Within HSE06 hybrid DFT, W on Zn's site with added H near the interface of amorphous Al2O3 on amorphous InGaZn4O7 (6.9 Å into the amorphous InGaZn4O7 from interface 1) (remark: one site in one model) is found to have a net spin magnetic moment in charge state +5 of 0.00 μB.
one Br atom on free-standing h-BN monolayer with a V$_4$ pore (one N plus three neighbours removed) whose 6 rim atoms each bond one H (at the TS for diffusion through the layer) was studied in RPBE-D3(0) on r2SCAN+rVV10 geometries, where its total spin moment M$_s$ equals 1 μB.
Within HSE06 hybrid DFT, an O vacancy plus H close to the interface between Al$_2$SiO$_5$ and the (0001) face of GaN (0.8 Å inside the a-Al$_2$SiO$_5$ layer, measured from interface 1 with the Ga-face (0001) of GaN) (remark: one site in one model; the passivant doesn't stay bonded at the defect) is found to have a net spin magnetic moment in charge state +3 of 0.00 μB, a minimum bond length at the H atom (H–O bond), charge state +3 of 0.980 Å and an atomic charge of H in the intrinsic atomic orbital basis, charge state +3 of 0.40 e.
Within HSE06 hybrid DFT, an interstitial atom of Fe sitting inside the free-standing InSe monolayer (remark: the same atoms are lower as another defect; such sites, shapes and spins missed their lab check) is found to have a total magnetic moment (spin only) in charge state 0 of 2 μB, a Fe–In bond length to the nearest neighbor (q = 0) of 2.66 Å, a net atomic charge of Fe from Bader analysis, charge state 0 of -0.03 e, a total magnetic moment (spin only) in charge state -1 of 3 μB, a Fe–Se bond length to the nearest neighbor (q = -1) of 2.38 Å and a net atomic charge of Fe from Bader analysis, charge state -1 of 0.43 e.
a C dangling bond (backed by three Si, a C adatom over a second-layer C) with added OH near the interface of SiO2 on the polar faces of 4H-SiC (0.4 Å into the amorphous SiO2 from interface 1, the Si face, (0001), of 4H-SiC against SiO2) was studied in HSE06 hybrid DFT (remark: one site in one model; the defect moves or rebonds away from this site; its depth differs with its charge), where its net spin magnetic moment in charge state +2 equals 0.00 μB.
V_O + N near the interface of a-HfO$_2$ on a-InGaZn$_4$O$_7$ (2.7 Å into the a-InGaZn$_4$O$_7$ from interface 1) was studied in HSE06 hybrid DFT (remark: one site in one model; the passivant doesn't stay bonded at the defect; its depth differs with its charge), where its net spin magnetic moment in charge state +5 equals 0.00 μB, its minimum bond length at the N atom (N–O bond), charge state +5 equals 1.216 Å and its atomic charge of N in the intrinsic atomic orbital basis, charge state +5 equals 0.32 e.
interstitial H near the interface of SiO2 on relaxed Si0.5Ge0.5(001) (8.6-Å depth in Si$_{0.5}$Ge$_{0.5}$ relative to interface 1, 2 Si first neighbours at q = +1 versus 1 at q = -1) was studied in HSE06 hybrid DFT (remark: one site in one model), where its net spin magnetic moment in charge state 0 equals 1 μB, its minimum bond length at the H atom (H–Si bond), charge state 0 equals 1.637 Å, its atomic charge of H in the intrinsic atomic orbital basis, charge state 0 equals -0.11 e and its Hirshfeld spin on the main spin-bearing atom, Si, q = 0 equals 0.24 μB.
a Ga vacancy near the interface between HfO$_2$ and GaN(0001) (1.6 Å into the GaN from interface 2 (N-face (000$\bar{1}$) GaN against HfO$_2$), site bonded to 4 N) was studied in HSE06 hybrid DFT (remark: one site in one model; the defect moves or rebonds away from this site), where its net spin magnetic moment in charge state +4 equals 1 μB, its shortest distance between N atoms on opposite sides of the vacancy, charge state +4 equals 1.37 Å and its Hirshfeld spin on the main spin-bearing atom, N, q = +4 equals 0.41 μB.
N-vacancy defect near the interface between Si$_3$N$_4$ and GaN(1$\bar{1}$00) (interface 2, 1.6 Å into GaN, 4×Ga coordination) was studied in HSE06 hybrid DFT (remark: one site in one model), where its net spin magnetic moment in charge state 0 equals 1 μB, its shortest distance between Ga atoms on opposite sides of the vacancy, charge state 0 equals 2.82 Å and its Hirshfeld spin on the main spin-bearing atom, Ga, q = 0 equals 0.16 μB.
interstitial H near the interface of amorphous Y2O3 on amorphous SiO2 (3.7 Å into the amorphous Y2O3 from interface 1, bonded to 1 O at charge +1, bonded to 3 Y at charge -1) was studied in HSE06 hybrid DFT (remark: one site in one model; its depth differs with its charge), where its net spin magnetic moment in charge state +1 equals 0.00 μB, its minimum bond length at the H atom (H–O bond), charge state +1 equals 0.973 Å and its atomic charge of H in the intrinsic atomic orbital basis, charge state +1 equals 0.36 e.
a near-interface O interstitial at Al$_2$O$_3$ on GaN(0001) (0.1 Å into the amorphous Al2O3 from interface 2, the N face, (000-1), of GaN against Al2O3, bonded to 3 Al at charge 0, bonded to 3 Al at charge -2) was studied in HSE06 hybrid DFT (remark: one site in one model; the defect moves or rebonds away from this site), where its net spin magnetic moment in charge state 0 equals 0.00 μB, its minimum bond length at the O atom (O–Al bond), charge state 0 equals 1.769 Å and its atomic charge of O in the intrinsic atomic orbital basis, charge state 0 equals -0.87 e.
Within HSE06 hybrid DFT, a Si dangling bond (backed by three O) with As in place of the Si near the interface of SiO2 on Si0.75Ge0.25(001) strained to Si (3.6 Å into the a-SiO$_2$ from interface 2) (remark: one site in one model) is found to have a net spin magnetic moment in charge state 0 of 0.00 μB, a minimum bond length at the As atom (As–O bond), charge state 0 of 1.759 Å and an atomic charge of As in the intrinsic atomic orbital basis, charge state 0 of 1.35 e.
Within HSE06 hybrid DFT, interstitial carbon close to the interface of Al$_2$O$_3$ with the (0001) face of 4H-SiC (interface 2 between 4H-SiC (C face, (000$\bar{1}$)) and amorphous Al$_2$O$_3$, 1.7 Å into the Al$_2$O$_3$, bonded to 1 Al + 2 O at charge 0, to 2 Al + 1 O at charge -4) (remark: one site in one model; involves a charge that breaks a bond of the interface's own; the defect moves or rebonds away from this site) is found to have a net spin magnetic moment in charge state -2 of 0.00 μB, a minimum bond length at the C atom (C–O bond), charge state -2 of 1.255 Å and an atomic charge of C in the intrinsic atomic orbital basis, charge state -2 of 0.29 e.
Within HSE06 hybrid DFT, interstitial H near the interface of amorphous Al2O3 on bixbyite In2O3(001) (0.6 Å into the amorphous Al2O3 from interface 2, bonded to 1 O at charge +1, bonded to 2 Al at charge -1) (remark: one site in one model; its depth differs with its charge) is found to have a net spin magnetic moment in charge state -1 of 0.00 μB, a minimum bond length at the H atom (H–Al bond), charge state -1 of 1.741 Å and an atomic charge of H in the intrinsic atomic orbital basis, charge state -1 of -0.24 e.
Within HSE06 hybrid DFT, a Ge dangling bond (backed by three Ge) with B in place of the Ge near the interface of GeO2 on Ge(001) (0.8 Å into the Ge from interface 1) (remark: one site in one model) is found to have a net spin magnetic moment in charge state 0 of 0.00 μB, a minimum bond length at the B atom (B–Ge bond), charge state 0 of 2.047 Å and an atomic charge of B in the intrinsic atomic orbital basis, charge state 0 of -0.37 e.
Within HSE06 hybrid DFT, Ga replacing As near the interface between a HfO$_2$ overlayer and GaAs(110) (3.1 Å deep in GaAs, measured from interface 1 (upper (110) face of GaAs against HfO$_2$), 4 Ga neighbours) (remark: one site in one model) is found to have a net spin magnetic moment in charge state 0 of 0.00 μB, a nearest-neighbor distance of the Ga atom, to Ga, charge state 0 of 2.382 Å and an atomic charge of Ga in the intrinsic atomic orbital basis, charge state 0 of -0.02 e.
a single Se atom on suspended monolayer h-BN with a tetravacancy formed by removing one N and its three nearest neighbours, its 6 edge atoms substituted by O (at the TS for diffusion through the layer) was studied in HSE06-D3(BJ) on r2SCAN+rVV10 geometries, where its total spin moment M$_s$ equals 2 μB and its calculated Γ-point energy gap E$_g$ in a supercell with 68 sheet atoms equals 2.95 eV.
Within HSE06 hybrid DFT, Si_Hf near the a-HfO$_2$/a-SiO$_2$ interface (site in the amorphous HfO$_2$ film, 0.3 Å off interface 2, CN = 7 (O)) (remark: one site in one model) is found to have a net spin magnetic moment in charge state -2 of 0.00 μB, a minimum bond length at the Si atom (Si–O bond), charge state -2 of 1.811 Å and an atomic charge of Si in the intrinsic atomic orbital basis, charge state -2 of 0.83 e.
a Ga vacancy near the interface of pseudomorphic Al0.5Ga0.5N on GaN(0001) (3.6 Å into the GaN from interface 1, the Ga face, (0001), of GaN against Al0.5Ga0.5N, at a site bonded to 4 N) was studied in HSE06 hybrid DFT (remark: one site in one model; the defect moves or rebonds away from this site), where its net spin magnetic moment in charge state +2 equals 1 μB, its shortest distance between N atoms on opposite sides of the vacancy, charge state +2 equals 1.43 Å and its Hirshfeld spin on the main spin-bearing atom, N, q = +2 equals 0.42 μB.
Within HSE06 hybrid DFT, a near-interfacial H_i defect in the SiO$_2$-on-Si(001) structure (model #2) (1.2 Å into the Si from interface 1, bonded to 2 Si at charge +1, bonded to 1 O at charge -1) (remark: one site in one model; the H stays a proton, with its electrons on the stack's own atoms) is found to have a net spin magnetic moment in charge state -1 of 0.00 μB, a minimum bond length at the H atom (H–O bond), charge state -1 of 0.994 Å and an atomic charge of H in the intrinsic atomic orbital basis, charge state -1 of 0.33 e.
N_O near the a-Al$_2$O$_3$/a-InGa$_3$Zn$_2$O$_8$ interface (site in the amorphous Al$_2$O$_3$ film, 0.7 Å off interface 1, CN = 3 (Al)) was studied in HSE06 hybrid DFT (remark: one site in one model), where its net spin magnetic moment in charge state +4 equals 1 μB, its minimum bond length at the N atom (N–O bond), charge state +4 equals 1.291 Å, its atomic charge of N in the intrinsic atomic orbital basis, charge state +4 equals 0.15 e and its Hirshfeld spin on the main spin-bearing atom, N, q = +4 equals 0.58 μB.
Within HSE06 hybrid DFT, Zn replacing Si near the amorphous SiO$_2$/amorphous InGaZnO$_4$ interface (structural model 2) (site in the amorphous SiO$_2$ film, 1.9 Å off interface 2, CN = 4 (O)) (remark: one site in one model) is found to have a net spin magnetic moment in charge state -1 of 1 μB, a minimum bond length at the Zn atom (Zn–O bond), charge state -1 of 1.887 Å, an atomic charge of Zn in the intrinsic atomic orbital basis, charge state -1 of 1.54 e and a Hirshfeld spin on the main spin-bearing atom, O, q = -1 of 0.56 μB.
Within HSE06 hybrid DFT, F on N's site with added H near the interface of SiO2 on the polar faces of GaN (3.2 Å into the GaN from interface 1, the Ga face, (0001), of GaN against SiO2) (remark: one site in one model) is found to have a net spin magnetic moment in charge state +1 of 0.00 μB.
Within rev-vdW-DF2 on r2SCAN+rVV10 geometries, a single N atom on free-standing monolayer 1H-WS$_2$ with two S vacancies, one per face, as close together as possible (position: landing site) is found to have a total spin moment M$_s$ of 1 μB.